FeRuAlSi [F-43m, #216]; r²SCAN; unscreened plasma energy of free electrons 4.92 eV; lowest plasmon 23.52 eV; sunlight absorbed by an opaque piece 48 %; daylight through a 10 nm film 28 %; mean interband ε2 from 800 to 2500 nm 16
AcPt$_{2}$Pb [Pmma, #51]; r²SCAN; computed band gap with spin-orbit coupling 0.00 eV
MgPdPtCu [F-43m, #216]; r²SCAN; states at the Fermi level 0.19 per eV per atom
RbCr(CO$_{3}$)$_{2}$ [R-3, #148]; r²SCAN+U; field gradient Vzz (Rb) -9.27 ×10²¹ V/m²; field gradient's asymmetry (Rb) 0.00; quadrupole coupling size (Rb) 29.9 MHz; highest NQR line (Rb) 15.0 MHz; field gradient Vzz (Cr) 0.44 ×10²¹ V/m²; field gradient's asymmetry (Cr) 0.00
NbW6Mo [Cmmm]; r²SCAN; unscreened plasma energy of free electrons 7.24 eV; lowest plasmon 15.47 eV; plasmonic quality −ε1/ε2 at 633 nm 0.03; sunlight absorbed by an opaque piece 37 %; daylight through a 10 nm film 18 %; width of hyperbolic range 0.00 eV
Y$_{2}$PdAu [P4/mmm, #123]; r²SCAN; resistivity times mean free path along worst axis 10.1 ×10⁻¹⁶ Ω m²
BaSrAuZn [Amm2]; r²SCAN; formation energy -0.5 eV/atom
KSnS$_{3}$ [P-1, #2]; HSE06; computed least direct gap 2.47 eV; computed band gap with spin-orbit coupling 2.30 eV; computed least direct gap with spin-orbit coupling 2.48 eV
Hf2Co2Ga [Immm]; r²SCAN; mean spins with what they induce (Co) 0.78 μB
LaBi$_{3}$Ti$_{3}$O$_{12}$ [Pc, #7]; r²SCAN; elastic constant (C11) 132 GPa; elastic constant (C12) 67.7 GPa; elastic constant (C13) 54.1 GPa; elastic constant (C22) 213 GPa; elastic constant (C23) 25.7 GPa; elastic constant (C33) 188 GPa
CsSb4O6I [P6/mmm]; r²SCAN+rVV10; nearest neighbours (Sb–O) 1.97 Å; nearest neighbours (Cs–O) 3.37 Å; nearest neighbours (Sb–I) 3.89 Å
CaLaON [R3m, #160]; r²SCAN; bulk over shear modulus 1.83; longitudinal sound speed 6.04 km/s; transverse sound speed 3.39 km/s; mean sound speed 3.77 km/s; Debye temperature 441 K; minimum lattice thermal conductivity 1.1 W/(m K)
SrMgNi4 [F-43m]; r²SCAN; magnetic moment 0.2 μB/atom
Sc6SnSb5 [C2/m]; r²SCAN+rVV10; volume 25 Å³/atom
KZnAsTe3 [P21/m]; r²SCAN+rVV10; electrons per atom (filled shells, As 4p) 2.9; band centre from the valence band top (filled shells, As 4p) -3.74 eV; electrons per atom (filled shells, Te 5s) 1.9; band centre from the valence band top (filled shells, Te 5s) -10.52 eV; electrons per atom (filled shells, Te 5p) 4.6; band centre from the valence band top (filled shells, Te 5p) -1.96 eV
Lu$_{2}$NiGeO$_{6}$ [R-3, #148]; r²SCAN+U shifted to the HSE06 gap; refractive index at long wavelengths 2.00; electronic permittivity 4.01; refractive index at 589 nm 2.03; birefringence at long wavelengths 0.054; birefringence at 589 nm 0.056; Abbe number 49